According to r²SCAN+rVV10, monoclinic (P21/c) HfO2 with Ti on 6.25% of the cation sites (clamped to the polar phase's (111) plane at -2% biaxial strain, in its own lowest orientation, one quasi-random Hf30Ti2O64 cell) (remark: the monoclinic phase is strongly distorted) has an effective coordination number of Ti of 5.3, a mean bond length of Ti of 1.954 Å, an effective coordination number of Hf of 6.4, a mean bond length of Hf of 2.105 Å, an effective coordination number of O of 3.2 and a mean bond length of O of 2.098 Å.

At the r²SCAN+rVV10 level, rutile TiO2 with 2 Al for Ti and 1 O vacancy in 8 formula units (lowest arrangement found, (110) film strained 50% of the way to the lattice of RuO2, space group Cm) (remark: not checked against measurements) shows an effective coordination number of Ti of 5.3, a largest displacement of Ti from its ideal site of 0.43 Å and a largest displacement of O from its ideal site of 0.28 Å.

According to r²SCAN+rVV10, TiO2:Al (rutile, 2 Al_Ti + 1 V_O in 8 f.u.) (lowest arrangement found, (001) film at +2% biaxial strain, space group Cm) (remark: not checked against measurements) has an effective coordination number of Ti of 5.3, a largest displacement of Ti from its ideal site of 0.46 Å and a largest displacement of O from its ideal site of 0.28 Å.

At the r²SCAN+rVV10 level, Ti-substituted Pca2₁ Hf0.5Zr0.5O2, 3.12% of cation sites (stress-free, one quasi-random Zr16Hf15TiO64 cell) shows an effective coordination number of Ti of 5.9, a mean bond length of Ti of 2.019 Å, an effective coordination number of Hf of 6.8, a mean bond length of Hf of 2.132 Å, an effective coordination number of Zr of 6.8 and a mean bond length of Zr of 2.144 Å.

According to r²SCAN+rVV10, rutile TiO2 with 1 Zn for Ti and 2 Ta for Ti in 8 formula units (lowest arrangement found, stress-free, space group Imm2) (remark: not checked against measurements) has an effective coordination number of Ti of 5.9, a largest displacement of Ti from its ideal site of 0.08 Å, a mean bond length of Zn of 2.074 Å, a shortest bond of Zn of 2.030 Å, an effective coordination number of Zn of 6 and a largest displacement of Zn from its ideal site of 0.01 Å.

According to r²SCAN+rVV10, Ruddlesden-Popper Sr5Ti4O13 ((001) film at -2% biaxial strain, space group Ccce) (remark: not checked against measurements) has an effective coordination number of Ti of 5.9, a largest displacement of Ti from its ideal site of 0.05 Å and a largest displacement of O from its ideal site of 0.24 Å.

At the r²SCAN+rVV10 level, perovskite SrTiO3:Nb,N (1 Nb_Ti + 1 N_O per 4 f.u.) (lowest arrangement found, stress-free, space group P4) (remark: not checked against measurements) shows an effective coordination number of Ti of 5.7, a largest displacement of Ti from its ideal site of 0.15 Å, a mean bond length of Nb of 1.985 Å, a shortest bond of Nb of 1.845 Å, an effective coordination number of Nb of 5.5 and a largest displacement of Nb from its ideal site of 0.19 Å.

At the r²SCAN+rVV10 level, SrTiO3 perovskite containing 1 titanium vacancy and 2 oxygen vacancies per 8 formula units (lowest arrangement found, stress-free, space group P1) (remark: not checked against measurements) shows an effective coordination number of Ti of 5.4, a largest displacement of Ti from its ideal site of 0.21 Å and a largest displacement of O from its ideal site of 0.26 Å.

According to r²SCAN+rVV10, SrTiO3 with the perovskite structure ((001) film clamped to the lattice of BaSnO3, space group Ima2) (remark: not checked against measurements) has an effective coordination number of Ti of 4.4, a largest displacement of Ti from its ideal site of 0.30 Å and a largest displacement of O from its ideal site of 0.24 Å.

According to r²SCAN+rVV10, SrTiO3 with the perovskite structure ((110) film at 0% biaxial strain, space group R3c) (remark: not checked against measurements; its symmetry isn't settled) has an effective coordination number of Ti of 5.9, a largest displacement of Ti from its ideal site of 0.06 Å and a largest displacement of O from its ideal site of 0.11 Å.

According to r²SCAN+rVV10, SrTiO3 perovskite (1 Mg_Ti + 1 O vacancy per 4 f.u.) (lowest arrangement found, stress-free, space group Pm) (remark: not checked against measurements) has an effective coordination number of Ti of 5.5, a largest displacement of Ti from its ideal site of 0.15 Å, a mean bond length of Mg of 2.010 Å, a shortest bond of Mg of 1.912 Å, an effective coordination number of Mg of 4.7 and a largest displacement of Mg from its ideal site of 0.17 Å.

At the r²SCAN+rVV10 level, Ruddlesden-Popper-type Sr4Ti3O10 ((001) film at +2% biaxial strain, space group Aea2) (remark: not checked against measurements) shows an effective coordination number of Ti of 5.7, a largest displacement of Ti from its ideal site of 0.13 Å and a largest displacement of O from its ideal site of 0.07 Å.

At the r²SCAN+rVV10 level, Zn and Ti co-doped wurtzite Al0.67Sc0.33N (2.08% and 2.08% of cation sites, respectively) (stress-free, one quasi-random Al30Sc16TiZnN48 cell) shows an effective coordination number of Ti of 4.0, a mean bond length of Ti of 1.947 Å, an effective coordination number of N of 3.8 and a mean bond length of N of 1.948 Å.

According to r²SCAN+rVV10, non-polar orthorhombic (Pbcn) HfO2 with Ti on 18.8% of the cation sites (stress-free, one quasi-random Hf26Ti6O64 cell) has an effective coordination number of Ti of 5.5, a mean bond length of Ti of 1.963 Å, an effective coordination number of Hf of 5.8, a mean bond length of Hf of 2.075 Å, an effective coordination number of O of 2.8 and a mean bond length of O of 2.050 Å.

At the r²SCAN+rVV10 level, BaTiO3 with the perovskite structure ((001) film at -3% biaxial strain, space group P4mm) (remark: not checked against measurements) shows an effective coordination number of Ti of 5, a largest displacement of Ti from its ideal site of 0.23 Å and a largest displacement of O from its ideal site of 0.05 Å.

At the r²SCAN+rVV10 level, Hf0.5Zr0.5O2 + 9.38 at.% Ti (cation basis), orthorhombic Pbca, antipolar (stress-free, one quasi-random Zr15Hf14Ti3O64 cell) shows an effective coordination number of Ti of 6.4, a mean bond length of Ti of 2.043 Å, an effective coordination number of Hf of 6.9, a mean bond length of Hf of 2.132 Å, an effective coordination number of Zr of 6.8 and a mean bond length of Zr of 2.144 Å.

At the r²SCAN+rVV10 level, ZrO2 + 6.25 at.% Ti (cation basis), orthorhombic Pbca, antipolar (clamped to the polar phase's (111) plane at -1% biaxial strain, in its own lowest orientation, one quasi-random Zr30Ti2O64 cell) shows an effective coordination number of Ti of 6.4, a mean bond length of Ti of 2.040 Å, an effective coordination number of Zr of 6.8, a mean bond length of Zr of 2.142 Å, an effective coordination number of O of 3.4 and a mean bond length of O of 2.132 Å.

At the r²SCAN+rVV10 level, a superlattice of alternating (001) layers of anatase TiO2 and HfO2 (2 and 2 cation planes in turn, stress-free, space group P21/m) (remark: not checked against measurements) shows an effective coordination number of Ti of 5.7, a largest displacement of Ti from its ideal site of 0.17 Å and a largest displacement of O from its ideal site of 0.25 Å.

According to r²SCAN+rVV10, perovskite SrTiO3 with 2 Ta for Ti and 1 Sr vacancy in 4 formula units (lowest arrangement found, stress-free, space group C2) (remark: not checked against measurements; its symmetry isn't settled) has an effective coordination number of Ti of 6, a largest displacement of Ti from its ideal site of 0.03 Å, a mean bond length of Ta of 1.976 Å, a shortest bond of Ta of 1.929 Å, an effective coordination number of Ta of 5.9 and a largest displacement of Ta from its ideal site of 0.07 Å.

According to r²SCAN+rVV10, perovskite CaTiO3 with 1 Y for Ti and 1 F for O in 8 formula units (lowest arrangement found, stress-free, space group P1) (remark: not checked against measurements) has an effective coordination number of Ti of 5.5, a largest displacement of Ti from its ideal site of 0.22 Å, a mean bond length of Y of 2.170 Å, a shortest bond of Y of 2.147 Å, an effective coordination number of Y of 6 and a largest displacement of Y from its ideal site of 0.05 Å.

According to r²SCAN+rVV10, titanium-doped tetragonal-phase Hf0.5Zr0.5O2 (P42/nmc), doping level 6.25% of cation sites (clamped to the polar phase's (111) plane at -1% biaxial strain, in its own lowest orientation, one quasi-random Hf15Zr15Ti2O64 cell) (remark: the tetragonal cell is distorted, and is tetragonal only on average) has an effective coordination number of Ti of 4.3, a mean bond length of Ti of 1.883 Å, an effective coordination number of Hf of 6.3, a mean bond length of Hf of 2.115 Å, an effective coordination number of Zr of 6.7 and a mean bond length of Zr of 2.149 Å.

According to r²SCAN+rVV10, SrTiO3 with the perovskite structure ((111) film clamped to the lattice of LaNiO3, space group C2/m) (remark: not checked against measurements) has an effective coordination number of Ti of 6, a largest displacement of Ti from its ideal site of 0.00 Å and a largest displacement of O from its ideal site of 0.19 Å.

According to r²SCAN+rVV10, rutile TiO2 with 2 Al for Ti and 1 O vacancy in 16 formula units (lowest arrangement found, (101) film at +2% biaxial strain, space group P1) (remark: not checked against measurements; the rutile cell can't hold a distortion that may lower it; for one orientation of the dopants) has an effective coordination number of Ti of 5.4, a largest displacement of Ti from its ideal site of 0.39 Å and a largest displacement of O from its ideal site of 0.16 Å.

At the r²SCAN+rVV10 level, perovskite BaTiO3 ((111) film clamped to the lattice of SrRuO3, space group R3m) (remark: not checked against measurements) shows an effective coordination number of Ti of 5.5, a largest displacement of Ti from its ideal site of 0.14 Å and a largest displacement of O from its ideal site of 0.01 Å.